r²SCAN+rVV10 gives Ta(NtBu)(NEt2)3 adsorbed on W(110), with half a layer of O in threefold hollows (2×1) (coverage 0.59 per nm², intact) (remark: not checked against measurements) an adsorption energy E_ads (negative = exothermic) of -1.80 eV.
DFT (r2SCAN) predicts that a Zn atom (neighbours O at 1.92, 1.95, 1.95 and 2.18 Å; nearest metal Zn at 2.84 Å; 3.42 Å from the defect) at an O vacancy (charge +2; the missing O was bonded to 4 Zn; nearest metals Zn at 2.3 Å, Zn at 2.7 Å, Zn at 2.8 Å, Zn at 3.4 Å and Zn at 3.7 Å) in amorphous Ga-Zn oxide (Ga:Zn = 1:5) (remark: such values missed their lab check; a learned potential made the glass) has a ⁶⁷Zn quadrupolar coupling constant C_Q of 28.4 MHz and a quadrupolar asymmetry parameter η_Q of 0.09.
LC-ωPBE-D3(BJ)/SMD//B3LYP-D4 gives the aqueous oxidation of the Si-C bond of Si(OSiH3)3-CH3 (a cluster model of a low-k organosilicate) by HO2⁻ (3 further explicit waters, etchant at 1 mol/L, multistep oxidation) (remark: this method missed its lab check) a Gibbs free energy of association of the separated reactants into the reactant complex at 25 °C of 30.3 kJ/mol, a Gibbs free energy of the first transition state (Si-O bond formation) relative to the separated reactants at 25 °C of 51.4 kJ/mol, a G_rel of the intermediate (adduct, 25 °C, separated reactants as reference) of 26.2 kJ/mol, a Gibbs energy of the second transition state relative to the separated reactants (C-O forms, Si-C breaks and O-O breaks, 25 °C) of 147.9 kJ/mol and a free energy of the product complex with respect to the isolated reactants at 25 °C of -332.7 kJ/mol.
HSE06-D3//r²SCAN+rVV10 gives InMe3 adsorbed on aminated monoclinic HfO2(001), with 3.8 bridging NH2 and 3.8 bridging OH per nm² (coverage 0.95 per nm², intact) (remark: not checked against measurements; the surface is metastable, as it has a lower form) an adsorption energy E_ads (negative = exothermic) of -1.27 eV.
r²SCAN on HSE06 geometries predicts that a Sn-on-Si substitution next to a H interstitial (Sn_Si–Hᵢ) in alpha-quartz silica (space group P3₂21) (charge 0, spin 1/2, about C1 symmetry, nucleus: O with 2 Si at 1.62 Å, 3.4 Å from the atom with the most spin) has a C_Q(¹⁷O) of -5.09 MHz and a Voronoi atomic spin population ρ of 0.019 electrons.
DFT (r2SCAN) gives Bi substituting for Al at the Σ7 (321)[-111] symmetric tilt grain boundary in fcc Al (one Bi atom per 0.30 nm² of boundary, pulled along its normal at 0 K with the lateral lattice held, 52-site bicrystal 4.9 Å across at its narrowest with boundaries 14 Å apart, strain counted from the clean bicrystal's length, tension positive) (remark: a rearranged structure's, as it has already given way in part) a normal stress at 12% strain of 4.6 GPa, a normal stress at 15% strain of 5.9 GPa, a normal stress at 15.75% strain of 5.7 GPa, a normal stress at 16.5% strain of 5.0 GPa and a normal stress at 18% strain of 4.4 GPa.
rev-vdW-DF2 gives chain-C6 adsorbed on Ir(111) (chain-C6: a chain of bare carbon atoms) (remark: this method missed its lab check) a formation energy referenced to gas-phase CH₄ and H₂ of 10.26 eV.
DFT (r2SCAN) predicts that an O atom (bonded to 1 In, 1 Ga and 1 Zn; to 1 In, 1 Ga and 2 Zn without the defect; 2.79 Å from the defect) at an O vacancy holding one H (charge -1; as H on metal; the missing O was bonded to 2 In and 1 Ga; nearest metals In at 1.4 Å, In at 2.1 Å, Ga at 2.7 Å, Ga at 3.2 Å and Zn at 3.2 Å) in amorphous InGaZnO4 of low density (5.53 g/cm³) (remark: not checked against measurements; a learned potential made the glass; it may ionize in a larger cell; metals trap two of the electrons, and in HSE06 such forms are almost never as stable as charge +1; without the cell's charged background, about 0.2 eV higher per unit of positive charge; with the core hole its sign may differ) has an O 1s XPS binding energy shift (initial-state approximation) referenced to the mean of all O sites in the defect-free film of 0.16 eV and an O 1s binding energy shift in the initial-state approximation, relative to the same atom without the defect of 0.01 eV.
DFT (r2SCAN) gives the Si vacancy at the Si core of the basal 90° Shockley partial in SiC (space group P63mc) (4H polytype, Burgers vector 1/3⟨1-100⟩, line along ⟨11-20⟩, glide plane (0001), core structure: glide set, with the single-period reconstruction, one defect per 12.3 Å of line) (remark: this method missed its lab check in Si; may include the metastable core's own relaxation; a neighbour fills the vacancy at the core or in the bulk) a binding energy to the dislocation (positive = attractive) at a Fermi level 0.51 eV above the VBM of 3.73 eV and a binding energy to the dislocation (positive = attractive) at a Fermi level 2.07 eV above the VBM of 3.59 eV.
rev-vdW-DF2 gives breakdown of CH₂C(O)CHCHCHCHCH already adsorbed on molybdenum (110) into CH₂C(O)CHCHCH* and C₂H₂* (remark: not checked against measurements) a reaction energy with each species adsorbed separately of -0.92 eV.
r²SCAN-D4//ωB97X-D3(BJ) predicts that the gas-phase dissociation TaCl5(CO) → TaCl4(CO) + Cl (remark: not checked against measurements) has a D_0 of 3.50 eV.
CCSD(T)//ωB97X-D3(BJ) predicts that the splitting of a free InHI molecule into neutral InI and H fragments (remark: not checked against measurements) has a D_0 of 0.82 eV.
PBEsol ΔSCF on r²SCAN+rVV10 geometries predicts that an N atom (in N2, which has no bond to the surface; bonded to N; one of 2 alike) of reacted N2O (split into N2 (with no bond to the surface) and O (on Si)) on Si(111), with one H on each top Si atom (coverage 0.87 per nm²) (remark: other products may be lower; less sure, as electrons probably drifted into a level that the hole pulls down; a charge-transfer final state, so the main line may lie higher) has a BE(N 1s) relative to E_vac of the surface prior to adsorption (single-line experimental calibration) of 406.15 eV.
scalar-relativistic MP2 gives an isolated pair of neutral N and O atoms (lowest electronic state found, head-on collision, by centre-of-mass energy) (remark: not checked against measurements) a minimum internuclear distance at a collision energy of 1 eV of 0.879 Å, a minimum internuclear distance at a collision energy of 3 eV of 0.856 Å, a minimum internuclear distance at a collision energy of 10 eV of 0.797 Å, a minimum internuclear distance at a collision energy of 30 eV of 0.697 Å, a minimum internuclear distance at a collision energy of 100 eV of 0.551 Å and a minimum internuclear distance at a collision energy of 300 eV of 0.4018 Å.
transition-state theory on rev-vdW-DF2//r²SCAN+rVV10 gives the reaction [C11H19O2]* + Mo(CO)6 → [C11H19O2]Mo(CO)5* + CO at a full inhibitor layer of 2,2,6,6-tetramethyl-3,5-heptanedione (enol) (bound by Hthd + OH* → C11H19O2* + H2O; 1.8 per nm²), less one molecule per cell, on amorphous Al₂O₃ film surface with an areal OH density of 7.2/nm² (1.11 nm² cell, gas at 10 Pa) (remark: not checked against measurements; one patch of a glass that a learned potential made; the slab has a lower form; with estimated vibrations) a log10 of the forward rate constant from the adsorbed state (s⁻¹) at 250 °C of -5.5.
ωB97X-D3(BJ) predicts that gaseous MoCl5(SH)⁻ (doublet, anion of: pentachloro(sulfanyl)molybdenum) has a shortest center-to-ligand Mo-Cl distance of 2.311 Å, a longest Mo(center)–Cl(ligand) distance of 2.381 Å, a Mo–S interatomic distance of 2.311 Å, a Cl-Mo-Cl bond angle (min.) of 86 °, a widest Cl–Mo–Cl angle of 174 ° and a smallest angle between Mo–Cl and Mo–S bonds at the same Mo atom of 84 °.
DD-RSH-CAM predicts that a Mg-on-Zr substitution (MgZr) in ordered Hf₀.₅Zr₀.₅O₂ (space group P2₁) (an ordered alloy) has a nearest-neighbour distance d_NN of Mg (neighbour: O), charge 0 of 1.97 Å, a Δr(Mg) from the lattice site, q = 0 of 0.32 Å, a nearest-neighbour distance d_NN of Mg (neighbour: O), charge -2 of 2.06 Å and a Δr(Mg) from the lattice site, q = -2 of 0.13 Å.
B2GP-PLYP-D3(BJ)//ωB97X-D3(BJ) predicts that the reaction Pd(OAc)₂(g) → Pd(OAc)(g) + OAc(g) (remark: not checked against measurements) has a D_0 of 3.43 eV.
hybrid DFT (HSE06) gives an N atom (bonded to 1 H at 1.02 Å and 3 Si at 1.79 to 1.88 Å; bonded to the added H; 2.0 Å into the amorphous Si3N4 from the interface) at interstitial H (charge +1; 1.5 Å into the amorphous Si3N4 from the interface) in a stack of (001)Si/Si₃N₄ structure (remark: one small model of the interface) a q_IAO(N) in the ground state of -0.95 e.
HISS gives O at an interstitial site in amorphous In-Ga-Zn oxide (In:Ga:Zn = 1:3:2 at. ratio) (at a site where it rests at charge 0 as a peroxide ion, with O bonded to Ga at 1.96 Å, Zn at 2.13 Å, and O bonded to Ga at 1.94 Å, Ga at 2.19 Å, Fermi level at the conduction band minimum, against ½O2) (remark: a learned potential made the glass; not checked against measurements, and a related check on crystals missed; one site in one model) an energy required to form the defect in charge state 0 of 0.50 eV and an energy required to form the defect in charge state -2 of -2.46 eV.
r²SCAN+rVV10 predicts that the reaction N-H* + MoO2(acac)2 → N-MoO(OH)(acac)2* (MoO2(acac)2 = bis(acetylacetonato)dioxomolybdenum) on (3 NH₂ + 1 NH₃) per 4 top Al atoms on AlN(0001) (1.00 nm² cell) (remark: this method missed its lab check on barriers; a higher saddle may lie on the way; crowded by its periodic images; other bonds change too; the polar slab has an unscreened field) has an activation barrier from the adsorbed state of 1.24 eV and an apparent barrier (transition state vs. separated reactants) of 0.21 eV.
r²SCAN+rVV10 gives a single Ti atom adsorbed on graphene (remark: this method missed its lab check on metal adatoms) an energy of adsorption from the free atom (negative for stable adsorption) of -1.473 eV.
DFT (PBEsol) predicts that the band of the skeletal bend at Mo bonded to five C and N (mixed with the skeletal bend at C bonded to Mo and O; 2 modes per cell) at the reacting site after the step Mo(CO)6 → Mo(CO)5* + CO on β-phase Si₃N₄ (0001) surface with areal densities of 6.0 NH₂/nm² and 6.0 NH/nm² (1.5 nm² cell) (remark: such values missed their lab check in r2SCAN+rVV10; the product may have lower forms) has an intensity-weighted harmonic frequency ΣI_iω_i/ΣI_i of 637 cm-1.
hybrid DFT (HSE06) gives a Pd interstitial (Pdᵢ) in monoclinic zirconium dioxide (remark: a lower state may be missing; less sure for a partly filled d or f shell; the carriers may be the host's own; a charge may not be stable; the host's gap may be too narrow; this method missed its lab check) a (4+/2+) transition level above the valence band of 0.37 eV and a (4+/2+) transition level below the conduction band of 4.89 eV.